First-principles data

crystal  symmetry  system  functional  remark  result
hexagonal HfMo$_{2}$N$_{3}$ (hafnium molybdenum nitride)  P6$_{3}$22, hexagonal  neutral hafnium on the molybdenum site (Hf$_\text{Mo}$) (site 2 of 2), 36-atom host supercell  r2SCAN  -  near-Fermi-level density of states (DOS, window half-width ≈ 0.4 eV) 0.358 states/eV per atom
tetragonal ScHf$_{4}$N$_{4}$ (scandium hafnium nitride)  I4/m, tetragonal  (001)-oriented surface, film thickness 6.7 Å  PBEsol  -  workfunction 2.52 eV
YAu3Ga2  C2/m  -  r2SCAN  -  a-axis length 15.93 angstrom; cell parameter along the b axis 4.457 angstrom; c 6.642 angstrom; calculated density 11.99 g/cm^3; mean nearest-neighbour (NN) spacing 2.651 angstrom; β (conventional cell) 105.7 °
monoclinic Ca$_{2}$La$_{2}$Ru intermetallic  P2/m, monoclinic  iridium incorporated on the ruthenium sublattice (Ir$_\text{Ru}$), 1 out of 6  r2SCAN  -  a-axis length 5.503 angstrom; cell parameter along the b axis 5.478 angstrom; c 5.963 angstrom; average bond length at the dopant site (6 nearest neighbors) 2.848 angstrom; lattice volume change on a per-atom basis 0.851 %
Mo6NiGa  Pm-3  -  BEEF-vdW  -  near-Fermi-level density of states (DOS, window half-width ≈ 0.4 eV) 0.830 states/eV per atom
orthorhombic SnSi$_{13}$ (tin silicide)  Imm2, orthorhombic  gallium incorporated on the silicon sublattice (Ga$_\text{Si}$) (site 1 of 7), 1 out of 26  HSE06  -  computed widest DOS gap near the Fermi level E$_{F}$ 0.579 eV; computed occupied-unoccupied gap 0.000 eV
tetragonal Y$_{6}$Pd$_{4}$MgGa intermetallic  I4/mmm, tetragonal  -  AM05  -  near-Fermi-level density of states (DOS, window half-width ≈ 0.4 eV) 0.706 states/eV per atom
AsS2  P21  Ga substituting for As (site 3 of 4), 1 in 8  r2SCAN+D3(BJ)  -  a-axis length 7.150 angstrom; cell parameter along the b axis 10.16 angstrom; c 7.752 angstrom; average bond length at the dopant site (3 nearest neighbors) 2.294 angstrom; lattice volume change on a per-atom basis 0.360 %
AgAlTe2  I-42d  Bi substituting for Al, 1 in 8  r2SCAN+rVV10  -  substitution energy 1.78 eV
cubic Mg$_{3}$HgTe$_{4}$ (magnesium mercury telluride)  P$\bar{4}$3m, cubic  antimony incorporated on the tellurium sublattice (Sb$_\text{Te}$), 1 out of 16  r2SCAN  -  a-axis length 6.494 angstrom; average bond length at the dopant site (4 nearest neighbors) 2.774 angstrom; lattice volume change on a per-atom basis 0.118 %
monoclinic lanthanum tantalate  -  potassium incorporated on the lanthanum sublattice (K$_\text{La}$), 1 out of 4  HISS  -  computed occupied-unoccupied gap 2.831 eV; total magnetization of the cell 2 Bohr magnetons; maximum site-projected spin moment 0.738 Bohr magnetons
trigonal HfCu$_{8}$In$_{3}$ intermetallic  P3m1, trigonal  -  PBEsol  -  near-Fermi-level density of states (DOS, window half-width ≈ 0.4 eV) 0.329 states/eV per atom
rhombohedral Sc$_{4}$Co$_{2}$Au intermetallic  R$\bar{3}$m, rhombohedral  -  r2SCAN  -  a-axis length 4.493 angstrom; c 21.52 angstrom; calculated density 6.552 g/cm^3; mean nearest-neighbour (NN) spacing 2.660 angstrom; smallest interatomic separation 2.618 angstrom
tetragonal Sc$_{5}$AuCu$_{4}$ intermetallic  P4/mmm, tetragonal  (101)-oriented surface, film thickness 12.7 Å  PET-OMAD-S (machine-learned potential)  -  surface energy σ 1.62 J/m2
monoclinic K$_{2}$PuCl$_{6}$ (potassium plutonium chloride)  C2/m, monoclinic  (001)-oriented surface, film thickness 12.0 Å  HISS  doubtful: the cells may differ in a second way, such as a distortion that only some of them made, so their differences needn't come from the stated change  electron affinity χ 4.53 eV
rhombohedral FeCo$_{3}$Ni intermetallic  R3m, rhombohedral  ruthenium incorporated on the iron sublattice (Ru$_\text{Fe}$), 1 out of 7  SevenNet-l3i5 (machine-learned potential)  -  substitution energy 0.10 eV
monoclinic Fe$_{17}$NiGa$_{6}$ intermetallic  C2, monoclinic  -  PBEsol  -  near-Fermi-level density of states (DOS, window half-width ≈ 0.4 eV) 0.805 states/eV per atom; electron spin polarization in an energy window around E$_{F}$ -12.82 %; maximum site-projected spin moment 2.267 Bohr magnetons
monoclinic InGa$_{2}$Al$_{2}$Sb$_{5}$ (indium gallium aluminum antimonide)  Cm, monoclinic  (010)-oriented surface, film thickness 6.6 Å  HISS  -  electron affinity χ 4.58 eV
monoclinic LuBiO$_{3}$ (lutetium bismuth oxide)  Cc, monoclinic  germanium incorporated on the bismuth sublattice (Ge$_\text{Bi}$) (3-fold site), 1 out of 8  r2SCAN  -  computed widest DOS gap near the Fermi level E$_{F}$ 2.153 eV; computed occupied-unoccupied gap 0.000 eV
tetragonal KHBr$_{2}$ (100)  I4/mcm, tetragonal  film thickness 14.5 Å  TASK  -  IP 7.22 eV
orthorhombic BaSrCdPBi (100)  Cmc2$_{1}$, orthorhombic  film thickness 9.2 Å  vdW-DF-cx  -  IP 3.06 eV
AuCoS2  P2/c  Hg substituting for Au, 1 in 8  HSE06  -  computed widest DOS gap near the Fermi level E$_{F}$ 0.788 eV; computed occupied-unoccupied gap 0.000 eV
orthorhombic Sc$_{4}$AsSb$_{3}$  Cmmm, orthorhombic  neutral antimony on the arsenic site (Sb$_\text{As}$), 32 atoms per supercell, pure elements as reference  PET-OMat-S (machine-learned potential)  -  formation energy 0.74 eV
cubic uranium antimonide  Fm$\bar{3}$m, cubic  neutral uranium-site vacancy (V$_\text{U}$), 32-atom host supercell  optPBE-vdW  -  maximum site-projected spin moment 2.394 Bohr magnetons